| formula | symmetry | case | theory | remark | work function φ [eV] |
|---|---|---|---|---|---|
| Sn3S4Se2 | - | P_S (site 2 of 4) in a sheet, 1 in every 12 substituted | DFT (PBEsol) | doubtful | 5.89 |
| Ge4Si3C | Cm | (010) surface, 7.5 Å film | DFT-LDA | - | 4.61 |
| HfTeS2 | - | Bi_Te in a sheet, 12.5% Bi substitution | DFT (PBE) | doubtful | 4.63 |
| Ag | - | (0001)-oriented film, thickness ≈ 14 Å, Cu substituted for the outermost Ag | DFT (PBE) | - | 4.30 |